First-principles data

| formula | space group | system | method | remark | result |
|---|---|---|---|---|---|
| 4H-SiC | P63mc | P on C's site next to P on Si's site, on the hexagonal site of C and the quasi-cubic site of Si, net spin 1 μB at charge +1 and 0 μB at charge 0 | HISS + one-dimensional multiphonon theory with HSE06 coupling | one charge is never the lowest (negative U); from an extrapolated curve; depends on where the coupling is taken; such values missed their lab check badly, and real capture can be far faster | direct multiphonon capture cross-section at 300 K (hole capture at charge 0) 2.3e-24 cm² |
| H interstitial near the amorphous SiO₂/monolayer MoS₂ interface | - | 0.4 Å into the monolayer MoS2 from interface 1, bonded to 1 O at charge +1, bonded to 1 H at charge -1, Fermi level at the VBM of monolayer MoS2, against H2 molecules | HSE06+D3(BJ) | one site in one model; not checked against measurements | formation energy (charge 0) 1.51 eV |
| monoclinic hafnia | - | Mg-Nb pair (Mg_Hf–Nb_Hf), charge -2, spin 1/2, about C1 symmetry, nucleus: Hf with 7 O at 2.05 to 2.25 Å, 3.39 Å from the atom with the most spin | PBEsol on HSE06 geometries | - | net spin on the atom (in its Voronoi cell) 0.014 electrons |
| OOH adsorbed on the (0001) surface of Ru precovered with 3.1 Me-amd per nm² | - | 1.59 nm² cell, Me-amd: N,N'-dimethylacetamidinate | rev-vdW-DF2 | an adsorbed state may be short-lived | net Bader charge on the adsorbate -0.64 e; work function change on adsorption 0.20 eV; highest harmonic wavenumber of the adsorbate 3120 cm-1 |
| monoclinic ZrO₂(001) hydroxylated to 7.5 bridging OH/nm² | - | reaction O-Zr(NMe2)3* + H2O → O-Zr(NMe2)2(OH)* + HNMe2 (co-reactant's ligand exchange; following O-H* + Zr(NMe2)4 → O-Zr(NMe2)3* + HNMe2; the grafted Zr is bonded to two O and one OH of the surface), 1.07 nm² cell | RPBE//r²SCAN+rVV10 | r2SCAN+rVV10 missed its lab check on barriers; a higher saddle may lie on the way; a lower path may exist; the barrier may be largely the molecule's release from another site | activation barrier (from the adsorbed state) 0.97 eV; transition-state energy (relative to the separated reactants) 0.85 eV; reverse barrier (from the adsorbed products) 1.02 eV |
| the gas-phase protolysis Sc(OH)Cl2 + H2O → Sc(OH)2Cl + HCl | - | - | PW6B95-D3(BJ)//ωB97X-D3(BJ) | the same calculation in ωB97M-V missed its lab check on transition metals' reaction enthalpies | reaction enthalpy at 298 K 36.7 kJ/mol |
| adsorbed Al(C₂H₅)(CH₃O) on the Al-terminated ZrAl₃(110) slab in the D0₂₃ structure | - | - | rev-vdW-DF2 | - | C-O bond length within the adsorbate 1.44 Å |
| InF₃ (011̄2) | - | ligand transfer F* + SiCl4 → Cl* + SiFCl3, which hands Cl to a top In atom (originally bonded to 6 F; already with 1 Cl in place of as many F), 1.17 nm² cell | transition-state theory on RPBE//r²SCAN+rVV10 | r2SCAN+rVV10 missed its lab check on barriers; a lower path may exist | log10 of the rate of crossing the barrier in s⁻¹ (from the gas at 1 Torr, per free site, 150 °C) -16.3; log10 of the rate of crossing the barrier in s⁻¹ (from the gas at 1 Torr, per free site, 250 °C) -12.9; log10 of the rate of crossing the barrier in s⁻¹ (from the gas at 1 Torr, per free site, 350 °C) -10.6 |
| SiH₄ on acac-precovered Mo(110) (2.3 acac/nm²) | - | 1.75 nm² cell, acac: acetylacetonate | r²SCAN+rVV10//rev-vdW-DF2 | the same calculation in rev-vdW-DF2 missed its lab check on clean surfaces; an adsorbed state may be short-lived; it may split as it lands; the layer has a lower arrangement that the search missed; the clean surface's cell may differ in width | change in adsorption energy from the clean surface (positive if weaker) 0.12 eV |
| amorphous phase of GeSe₂ | - | reaction Se-Se + H2 → Se-H + H-Se of one molecule with one Se-Se bond, mean over 2 typical bonds | r²SCAN+rVV10 | this method missed its lab check on reaction energies; a learned potential made the glass | reaction energy (from the free gas and the empty glass, negative if favourable) 0.02 eV |
| perovskite CaTiO3 with 1 Na for Ca and 1 Ta for Ti in 8 formula units | - | one quasi-random cell, stress-free, space group P1, pseudocubic axes a ≤ b ≤ c | DFT-PBEsol | not checked against measurements | lattice constant a 3.809 Å; lattice constant b 3.815 Å; lattice constant c 3.829 Å; volume per formula unit 55.65 Å³ |
| gaseous VH4 | - | name: vanadium tetrahydride | binary-encounter-Bethe (BEB) theory on G0W0 levels//ωB97X-D3(BJ) | not checked against measurements | peak total electron-impact ionization cross section 5.93 Å²; electron energy at the peak of the ionization cross section 71 eV |
| one Se atom on isolated graphene with one C6 ring removed and the dangling bonds of its 6 rim carbons each saturated by one H | - | - | RPBE-D3(0) on r²SCAN+rVV10 geometries | r2SCAN+rVV10 missed the one such barrier measured; the atom probably desorbs more easily than it passes; partly strain, at r2SCAN+rVV10's lattice constant | barrier to pass through the sheet from where it lands 1.02 eV |
| InAl3As4 | P-43m | Si on As's site, an ordered alloy | DFT-r2SCAN | - | unpaired electrons (charge 0) 1; unpaired electrons (charge -1) 0.0 |
| BN | - | recoiling B atom, hexagonal BN structure, bonded to 3 N, 192-atom cell at 0 K, at r2SCAN+rVV10's lattice, kicked along [0.37 -1 0.63 0.62], 58° from pointing at a bonded neighbour, on a line that passes 0.6 Å from the N atom 4.1 Å ahead, one trajectory after a recoil of 39.1 eV | r²SCAN molecular dynamics | - | potential energy over the perfect crystal's (at 22.89 fs) 24.34 eV; potential energy over the perfect crystal's (at 35.22 fs) 29.60 eV; potential energy over the perfect crystal's (at 51.01 fs) 30.71 eV; potential energy over the perfect crystal's (at 77.38 fs) 26.21 eV; potential energy over the perfect crystal's (at 114.76 fs) 24.81 eV; potential energy over the perfect crystal's (at 171.68 fs) 23.86 eV |
| bare bixbyite In2O3(111) | - | C atom (bonded to 2 H, N and C; C-N 1.46 Å, C-C 1.53 Å; one of 3 alike) of intact adsorbed Hf(NEtMe)4, coverage 0.56 per nm² | PBEsol ΔSCF on r²SCAN+rVV10 geometries | not checked against measurements | core-level C 1s binding-energy shift (relative to C bonded to 2 H, N and C in gaseous Hf(NEtMe)4) 0.04 eV |